First-principles data

amorphous In-Zn oxide (In:Zn = 2:1), O atom (of a hydroxyl; neighbours Zn at 2.11 Å (which has 4 O), In at 2.35 Å (6 O), In at 2.44 Å (6 O); H at 0.972 Å; 0.97 Å from the defect) at interstitial H (charge +1; as a hydroxyl; nearest metals Zn at 2.4 Å, In at 2.8 Å, In at 2.8 Å, In at 2.9 Å and In at 3.2 Å) by r2SCAN with half a core hole (remark: such values missed their lab check; a learned potential made the glass) → O K-edge XAS onset shift vs. the same atom in the defect-free structure 2.30 eV, O K-edge XAS centroid shift vs. the same atom in the defect-free structure 1.37 eV
reaction ScCp3(g) + 1/2 Si2Cl6(g) + 3 H2(g) → ScSi(s) + 3 CpH(g) + 3 HCl(g) by ωB97M-V with measured sublimation enthalpies and rev-vdW-DF2's formation energy of the solid (remark: this method missed its lab check) → heat of reaction at 298 K (ΔH) 3.78 eV
first intermediate in the aqueous cleavage of the Si-O bond of Si(OH)3-OH by water (helped by F⁻), 3 further explicit waters, etchant at 1 mol/L, associative path; at this point: adduct by B3LYP-D4/C-PCM → length of the Si–O bond to the leaving group 1.690 angstrom
monoclinic zirconia [P2₁/c], C_{O}-Ge_{Zr} complex, charge +1, spin 1/2, on the O site with 4 Zr at a mean 2.21 Å, about C1 symmetry, nucleus: O with 3 Zr at 2.09 to 2.18 Å, 2.73 Å from the atom with the most spin by PBEsol on HSE06 geometries (remark: this charge is never the stable one) → isotropic hyperfine interaction with the oxygen-17 nucleus -9.30 MHz, electron–nuclear dipolar coupling constant T for ¹⁷O (A∥ = A_iso + 2T) -3.33 MHz, oxygen-17 quadrupole coupling constant (QCC) -1.18 MHz, integrated spin magnetization in the atom's Voronoi volume 0.023 electrons
additional F atom in a-Ti₄₂C₁₇N₄₁, mean of the supercells, without zero-point correction by PBEsol on rescaled r2SCAN geometries (remark: not checked against measurements; a cell of the glass isn't fully settled; the settled glass's own saddles weren't calculated, which makes the barrier unsure; for H in metallic glasses such barriers are mostly above the measured ones; a learned potential made the glass) → permeation activation energy E_P per atom with respect to F₂ gas -1.55 eV
rutile germanium dioxide [P4₂/mnm], Ga_{Ge}-Si_{Ge} complex, charge +1, spin 1, about Cs symmetry, nucleus: Ga with 6 O at 1.87 to 2.10 Å, part of the defect, 2.1 Å from the atom with the most spin by PBEsol on HSE06 geometries (remark: not a gapped ground state in this method; the isotropic part lacks core polarization) → isotropic hyperfine parameter a(⁶⁹Ga) -27.6 MHz, dipolar hyperfine coupling T(⁶⁹Ga) (A∥ = A_iso + 2T) -0.47 MHz
beta-gallium oxide [C2/m], W_{Ga} defect, charge 0, spin 3/2, on the Ga site with 6 O at a mean 2.00 Å, about Cs symmetry, nucleus: O with 2 Ga at 1.82 Å and 1 W at 2.07 Å, 2.07 Å from the atom with the most spin by HSE06 → oxygen-17 hyperfine interaction tensor eigenvalue closest to zero 1.82 MHz, intermediate-magnitude principal value of the ¹⁷O hyperfine tensor -2.22 MHz, largest-magnitude principal value of the ¹⁷O hyperfine tensor 4.86 MHz, core-polarisation term of the isotropic ¹⁷O HFCC 1.85 MHz
Pt(111)/wz-Al₀.₆₇Sc₀.₃₃N(0001)/Pt(111) heterostructure under short-circuit conditions, 8 cation planes thick, ordered alloy with zigzag chains of the rarer cation, fcc Pt strained to fit the film, single domain, with In in place of all the outermost cations at its top interface, at the top electrode by PBEsol with a finer k-mesh on r2SCAN+rVV10 geometries (remark: the same calculation in r2SCAN+rVV10 missed its lab check; a band edge is near the Fermi level in r2SCAN+rVV10, so carriers may spill into the film; an interface reacted; includes any change in the interface's bonding) → n-type SBH difference between polarization states (away from minus toward the electrode) -0.77 eV
gaseous PtHMe3, name: hydridotrimethylplatinum by binary-encounter-Bethe (BEB) theory on G0W0 levels//ωB97X-D3(BJ) (remark: not checked against measurements) → maximum total electron-impact ionization cross section 18.0 Å², electron energy E_max at peak ionization cross section 70 eV
InAlP₂ (space group P-4m2) with 12.5% of the In atoms replaced by Mg (1.4×10²¹ cm⁻³), alloy with chemical order, periodic uncharged dopants, r2SCAN-optimized lattice of the undoped material, site-symmetry group -42m by r2SCAN (remark: not checked against measurements) → mean bond distance between the magnesium atom and its first neighbours 2.511 angstrom, Mg off-center displacement 0.00 angstrom, average bond length of the replaced host atom before doping 2.538 angstrom
amorphous Ga-Zn oxide (Ga:Zn = 1:1), O atom (neighbours Ga at 1.84 Å (which has 4 O), Ga at 1.90 Å (4 O), Ga at 1.91 Å (4 O); 2.87 Å from the defect) at an O vacancy holding one H (charge +1; as H on metal; the missing O was bonded to 1 Ga and 2 Zn; nearest metals Zn at 1.6 Å, Zn at 1.9 Å, Ga at 2.8 Å, Ga at 3.2 Å and Ga at 3.4 Å) by r2SCAN (remark: not checked against measurements; a learned potential made the glass; includes a lasting rearrangement of the glass; without the cell's charged background, about 0.2 eV higher per unit of positive charge; with the core hole its sign may differ) → initial-state O 1s core-level shift (CLS) from the mean O binding energy in the defect-free film 0.41 eV, initial-state chemical shift of the O 1s XPS binding energy from the same atom's defect-free value 0.20 eV
H/Si(110) (H-capped everywhere but the reacting site), band of the bend of SiH bonded to Ge and two Si (2 modes per cell) at the reacting site after the step GeH4(g) → GeH3* + H* (at two bonded surface atoms (bare Ge and bare Ge)), cell area 1.3 nm² by PBEsol (remark: not checked against measurements; the product may have lower forms) → surface-normal component of the infrared intensity per cell 1.1 km/mol
γ-InSe:Cd (R3m) with 6.25% of In replaced by Cd (1.1 × 10^21 cm^-3), bulk layered material, dopants in the neutral charge state, periodically repeated, on the site beside 3 Se and 1 In below the midplane of its layer (along z), pristine-host r2SCAN+rVV10 cell, 3m point symmetry, without SOC by HSE06 on r2SCAN+rVV10 geometries (remark: this method missed its lab check; another form is close in energy, and other methods may prefer it) → Drude optical mass parallel to c for the rigid valence bands of the undoped host with the same number of holes 0.317 m_e, Drude optical mass transverse to c for the rigid valence bands of the undoped host with the same number of holes 1.31 m_e
an extra Bi atom in amorphous Cu50Ta50, relaxed from the largest voids, mean over sites by RPBE on r2SCAN geometries (remark: the same calculation in r2SCAN missed its lab check; a learned potential made the glass; other atoms move most in some hops; single hops understate the barrier to diffusion) → migration barrier of the lowest-energy single hop, relative to its starting site 0.93 eV
wurtzite GaN [P63mc], Mn on Ga's site next to S on N's site, charge +1, spin 2, about Cs symmetry, nucleus: N with 4 Ga at 1.96 to 1.98 Å, 2.75 Å from the atom with the most spin by r2SCAN on HSE06 geometries → ¹⁴N NQCC 0.22 MHz, integrated spin magnetization in the atom's Voronoi volume 0.026 electrons
zinc-blende gallium arsenide [F4̄3m], Si_{As}-Zn_{Ga} complex, charge -1, spin 1/2, about C3v symmetry, nucleus: Zn with 3 As at 2.43 Å and 1 Si at 2.55 Å, part of the defect, 2.55 Å from the atom with the most spin by DD-PBE0 on HSE06 geometries (remark: the isotropic part lacks core polarization) → isotropic hyperfine coupling constant of ⁶⁷Zn 1.65 MHz, axial hyperfine parameter b(⁶⁷Zn) (where A∥ = a + 2b) 9.47 MHz
gaseous AgBr, name: silver monobromide by ωB97M-V//ωB97X-D3(BJ) → EA (adiabatic) 1.44 eV
aluminum [Fm3̄m], Ag in solid solution by PBEsol on r2SCAN geometries (remark: the same calculation in r2SCAN missed its lab check on differences between solutes) → equilibrium activation energy for diffusion by the vacancy mechanism, relative to its most stable site 1.24 eV
4H-silicon carbide [P6₃mc], As_{Si}-Mg_{Si} complex, 4H polytype, charge +1, spin 1, on the hexagonal site of Si and the quasi-cubic site of Si, about Cs symmetry, nucleus: As with 4 C at 1.87 to 1.94 Å, part of the defect, 5.0 Å from the atom with the most spin by r2SCAN on HSE06 geometries → ⁷⁵As nuclear quadrupole coupling constant -32.9 MHz, integrated spin magnetization in the atom's Voronoi volume 0.001 electrons
elementary step SiI₃OCH(CH₂N(CH₃)₂)(CH₃)* → I* + SiI₂OCH(CH₂N(CH₃)₂)(CH₃)* on Ni/Si-terminated NiSi(010), axis setting b < a < c by harmonic transition-state theory on r2SCAN+rVV10//rev-vdW-DF2 (remark: the same calculation in rev-vdW-DF2 missed its lab check on barriers; it probably has a faster way to split) → log10 of the reactive sticking coefficient at 300 °C 0.0
wurtzite ZnO, K on Zn's site, charge -1, no free-carrier scattering, 1e20 defects/cm³, averaged over directions by PBEsol (partly with r2SCAN force constants) + T-matrix and Boltzmann transport (remark: the same calculation in r2SCAN missed its lab check on dopants that give free carriers; the defect's scattering is probably a little low) → lattice thermal conductivity κ_L at room temperature including only the force-constant perturbation of the defect 27.9 W/mK
alpha-quartz silica [P3₂21], Al_{Si}-C_{Si} complex, N↑ − N↓ equivalent to 2 μB at q = +1 and 1 μB at q = 0 by DD-r2SCAN → total mass-weighted distortion ΔQ (+1/0) 2.28 amu^½ Å, largest atom displacement on changing charge state, +1/0 0.20 angstrom
hydroxylated monoclinic HfO2(-111), with 2.3 terminal OH and 2.3 bridging OH per nm², band of the symmetric stretch of H bonded to Hf and Si (mixed with the antisymmetric stretch of H bonded to Hf and Si; 2 modes per cell) at the reacting site after the step O-H* + SiH3(NSi2H6) → O-SiH3* + disilazane, 1.3 nm² cell by r2SCAN+rVV10 (remark: the product may have lower forms) → contribution of the assigned motion to the band 77 %
h-BN [P63/mmc], vacancy of B, net spin 2 μB at charge -1 and 1 μB at charge -2 by r2SCAN (remark: such values missed their lab check) → lattice relaxation energy in charge state -1, starting from the relaxed structure of charge state -2 1.33 eV, lattice relaxation energy in charge state -2, starting from the relaxed structure of charge state -1 0.77 eV